DFT results

r2SCAN meta-GGA predicts that Cd3Mg2STe4 [R3m, no. 160] has a lowest zone-center optical phonon frequency (negative if imaginary) of 23.09 cm-1.
EAM (force field) gives TaAuCu [P-6m2, no. 187] a lowest zone-center optical phonon frequency (negative if imaginary) of -46.01 cm-1.
HSE06+D3 gives tellurium disulfide [R-3m, no. 166] (-3% biaxial strain in the (0001) plane, other dimensions held) a lowest zone-center optical phonon frequency (negative if imaginary) of -30.79 cm-1.
PET-OMat-S (machine-learned potential) gives CaMoSe4 [I4_1/a, no. 88] a lowest zone-center optical phonon frequency (negative if imaginary) of 24.41 cm-1.
DFT (PBEsol) gives YLu3Zr2P6 [Amm2, no. 38] a lowest zone-center optical phonon frequency (negative if imaginary) of 80.58 cm-1.
HSE06 hybrid DFT predicts that Cs2SI4 [I4/mmm] has a lowest zone-center optical phonon frequency (negative if imaginary) of 18.43 cm-1.
HSE06 hybrid DFT gives Ti2Ge [P6_3/mmc, no. 194] a lowest zone-center optical phonon frequency (negative if imaginary) of 149.5 cm-1.
PET-OMat-S (machine-learned potential) gives MnTiF6 [Fm-3m] a lowest zone-center optical phonon frequency (negative if imaginary) of -212.2 cm-1.
DFT (PBEsol) predicts that Ag2InBS4 [I-4, no. 82] has a lowest zone-center optical phonon frequency (negative if imaginary) of 27.93 cm-1.
DFT (PBEsol) gives CaSnTe2 [P4/mmm] a lowest zone-center optical phonon frequency (negative if imaginary) of 26.60 cm-1.
SevenNet-l3i5 (machine-learned potential) gives W2HfSi2C5 [P3m1, no. 156] a lowest zone-center optical phonon frequency (negative if imaginary) of 32.67 cm-1.
PET-MAD-S 1.6+D3(BJ) (machine-learned potential) predicts that Ga4TeS3 [P3m1] has a lowest zone-center optical phonon frequency (negative if imaginary) of 22.45 cm-1.
DFT (PBEsol) gives Ti3Pt3Ge2Si [P3m1, no. 156] a lowest zone-center optical phonon frequency (negative if imaginary) of 71.65 cm-1, an average ε∞ of 18.76, a mean phonon thermal conductivity κph at a temperature of 300 K of 21.46 W m-1 K-1, a phonon thermal conductivity κph in the plane normal to c at 300 K of 21.86 W m-1 K-1, a lattice thermal conductivity in the c direction at 300 K of 20.66 W m-1 K-1 and a Tr(κL)/3 at 300 K with zero isotopic mass variance of 21.88 W m-1 K-1.
DFT (PBEsol) predicts that Cs2LiScCl6 [Fm-3m, no. 225] (at 1 GPa) has a lowest zone-center optical phonon frequency (negative if imaginary) of 57.74 cm-1, an average ε∞ of 3.348, a zero-frequency electronic refractive index (directional average) of 1.830 and an optical anisotropy Δn (ne − no) of 0.000.
r2SCAN meta-GGA predicts that MgCd2Zn4O7 [Cm, no. 8] (+0.5% biaxial strain in the (001) plane) has a lowest zone-center optical phonon frequency (negative if imaginary) of 62.70 cm-1.
PET-MAD-S 1.6 (machine-learned potential) predicts that Al6PSb5 [P3m1, no. 156] has a lowest zone-center optical phonon frequency (negative if imaginary) of 34.14 cm-1, a mean phonon thermal conductivity κph at a temperature of 300 K of 24.50 W m-1 K-1, a phonon thermal conductivity κph in the plane normal to c at 300 K of 27.61 W m-1 K-1, a lattice thermal conductivity in the c direction at 300 K of 18.29 W m-1 K-1 and a Tr(κL)/3 at 300 K with zero isotopic mass variance of 24.96 W m-1 K-1.
PET-OMat-S (machine-learned potential) predicts that CaNiAu [Imma, no. 74] has a lowest zone-center optical phonon frequency (negative if imaginary) of 59.12 cm-1.
PET-OMAD-S (machine-learned potential) predicts that CdIn5 [P4/mmm] has a lowest zone-center optical phonon frequency (negative if imaginary) of 25.19 cm-1.
r2SCAN meta-GGA predicts that ordered Mg0.2Zn0.8S [I-4, no. 82] (on the lattice of MgZn4Se5) has a lowest zone-center optical phonon frequency (negative if imaginary) of 88.10 cm-1, an average ε∞ of 5.096, a zero-frequency electronic refractive index (directional average) of 2.257 and an optical anisotropy Δn (ne − no) of -0.001.
SOGGA gives CaSc2Ir3 [P4/mmm, no. 123] a lowest zone-center optical phonon frequency (negative if imaginary) of 80.03 cm-1.
SevenNet-l3i5+D3(BJ) (machine-learned potential) gives cadmium orthogermanate [C2/m, no. 12] a lowest zone-center optical phonon frequency (negative if imaginary) of 63.52 cm-1.
DFT (PBEsol) gives gallium vanadate [I4_1/a, no. 88] a lowest zone-center optical phonon frequency (negative if imaginary) of 55.17 cm-1, an average ε∞ of 4.231, a zero-frequency electronic refractive index (directional average) of 2.057 and an optical anisotropy Δn (ne − no) of -0.382.
r2SCAN meta-GGA predicts that Au2InGaS4 [I-4, no. 82] (on the lattice of Ag2InGaS4) has a lowest zone-center optical phonon frequency (negative if imaginary) of -49.39 cm-1.
DFT (PBEsol) predicts that CaAg4P2 [Cmmm] (at 10 GPa) has a lowest zone-center optical phonon frequency (negative if imaginary) of 87.80 cm-1.
PET-MAD-S 1.6+D3(BJ) (machine-learned potential) predicts that CIN [R3m] (at 2 GPa) has a lowest zone-center optical phonon frequency (negative if imaginary) of 145.0 cm-1.
r2SCAN meta-GGA gives RaAuSeF [P4/nmm, no. 129] (-0.5% biaxial strain in the (110) plane) a lowest zone-center optical phonon frequency (negative if imaginary) of -66.03 cm-1.
r2SCAN meta-GGA predicts that Sr2MnO3 [Immm, no. 71] has a lowest zone-center optical phonon frequency (negative if imaginary) of 125.0 cm-1.
r2SCAN meta-GGA gives HfV2Si6 [C222] a lowest zone-center optical phonon frequency (negative if imaginary) of 116.3 cm-1.
PET-OMat-S (machine-learned potential) gives CuAgGa2Se2Te2 [P1] a lowest zone-center optical phonon frequency (negative if imaginary) of 40.58 cm-1.
HISS predicts that Pb2CrO4 [I4/mmm] has a lowest zone-center optical phonon frequency (negative if imaginary) of -71.67 cm-1.
PET-OMat-S (machine-learned potential) gives scandium niobate [C2/c, no. 15] a lowest zone-center optical phonon frequency (negative if imaginary) of 118.2 cm-1, a mean phonon thermal conductivity κph at a temperature of 300 K of 3.079 W m-1 K-1 and a Tr(κL)/3 at 300 K with zero isotopic mass variance of 3.080 W m-1 K-1.
DFT (PBEsol) predicts that KNaAg2C4N4 [P2/m, no. 10] (at 6 GPa) has a lowest zone-center optical phonon frequency (negative if imaginary) of 10.36 cm-1.